a-SiO2 with a surface OH coverage of 4.1 per nm², reaction O-H* + HfI4 → O-HfI3* + HI at a full inhibitor layer of acetic acid (bound by AcOH + OH* → C2H3O2* + H2O; 3.4 per nm²), supercell area 1.45 nm², p_gas = 10 Pa by transition-state theory on r2SCAN+rVV10 (remark: not checked against measurements; a higher saddle may lie on the way; an unconfirmed saddle; one patch of a glass that a learned potential made; the slab has a lower form; with estimated vibrations) → log10 of the net rate per site in s⁻¹, ignoring competing reactions (150 °C) 3.8, log10 of the net rate per site in s⁻¹, ignoring competing reactions (250 °C) 3.9, log10 of the net rate per site in s⁻¹, ignoring competing reactions (350 °C) 3.9